tetragonal GdCmV2O8 (space group I-4m2); r2SCAN; effective hole mass parallel to the ab plane: 27 m0; mh* (∥ c): 5.6 m0
trigonal TbGdRb2Te4 (space group P-3m1); r2SCAN+rVV10; effective hole mass parallel to the ab plane: 0.43 m0